First-principles data

Q: What does HSE06-D3(BJ)//r2SCAN+rVV10 give for the reaction O-[C4H12NSi]* + TiCl4 → O-TiCl3* + [C4H12NSi]Cl at a full inhibitor layer of bis(dimethylamino)dimethylsilane (bound by SiMe2(NMe2)2 + H* → SiC4H12N* + C2H7N; 2.1 per nm²), less one molecule per cell, on amorphous SiO₂ with 4.1 OH/nm² (1.45 nm² cell) (remark: not checked against measurements; one patch of a glass that a learned potential made; the reference layer relaxed to a lower form; the slab has a lower form)?
A: The transition-state energy relative to the separated reactants is 1.26 eV, the activation barrier from the adsorbed state is 1.84 eV, the E(adsorbed products) − E(separated reactants) is -0.06 eV and the overall energy change of reaction from isolated reactants to isolated products is 0.27 eV.

Q: What does optB88-vdW//r2SCAN+rVV10 give for the reaction Mo(NtBu)2(NMe2)2 → Mo(NtBu)(NMe2)2* + NtBu* (Mo(NtBu)2(NMe2)2 = bis(tert-butylimido)bis(dimethylamido)molybdenum) at a full inhibitor layer of 3-hexyne (bound by hexyne → C6H9* + ½ H2; 3.4 per nm²), less one molecule per cell, on bare (110) face of tungsten (1.48 nm² cell) (remark: not checked against measurements; from a constrained structure, not a true saddle)?
A: The transition-state energy relative to the separated reactants is 3.80 eV, the activation barrier from the adsorbed state is 4.95 eV and the ETS(inhibited) − ETS(uninhibited), each at its best site is 8.29 eV.

Q: What does rev-vdW-DF2//r2SCAN+rVV10 give for the reaction Ru(tmm)(CO)3 → Ru(tmm)(CO)3* (between the inhibitors; Ru(tmm)(CO)3 = tricarbonyl(trimethylenemethane)ruthenium) at a full inhibitor layer of butylamine (bound by BuNH2 → C4H10N* + ½ H2; 2.5 per nm²) on bare (0001) face of ruthenium (1.57 nm² cell) (remark: not checked against measurements; the inhibitors move aside, over an unknown barrier; the top may be a constrained point on the way into the layer)?
A: The transition-state energy relative to the separated reactants is 0.69 eV and the activation barrier from the adsorbed state is 1.22 eV.

Task: estimate the r2SCAN+rVV10 result for the reaction Ru(dmbd)(CO)3 → Ru(dmbd)(CO)2* + CO (Ru(dmbd)(CO)3 = tricarbonyl(2,3-dimethylbutadiene)ruthenium) at a full inhibitor layer of butanal (bound by butanal → C4H8O*; 0.9 per nm²) on a-Si₃N₄ slab terminated by NH₂ (4.3 nm⁻²) and NH (4.3 nm⁻²) (1.16 nm² cell) (remark: not checked against measurements; from a constrained structure, not a true saddle; its edge-sharing tetrahedra may be unusually reactive; one patch of a glass that a learned potential made; the constraint may raise the top; the slab has a lower form; the true top may be higher).
Answer: transition-state energy relative to the separated reactants 1.19 eV, activation barrier from the adsorbed state 1.98 eV and ETS(inhibited) − ETS(uninhibited), each at its best site 0.19 eV